DFT results

[r²SCAN] YSb2O4Cl [P4/mmm, no. 123]: electron effective mass m* = 0.29 mₑ
[HSE06] BaPbHgO2Cl2 [Cm, no. 8]: elastic Debye temperature θD = 166.1 K
[BLYP] LuMn6Se8 [Fm-3m, no. 225] (remark: not the ground state; doubtful: it includes the strain energy of another functional's geometry): formation energy from the elements = -0.44 eV per atom
[HSE06] Li2Ge2Se3 [C2/m, no. 12]: onset of the high-absorption region (α ≥ 10/μm) = 2.108 eV, spectral reflectance at 589 nm = 36.43 %, index of refraction at 589 nm = 3.988, extinction coefficient at 589 nm = 0.462, index of refraction at 193 nm = 1.789, extinction coefficient at 193 nm = 1.783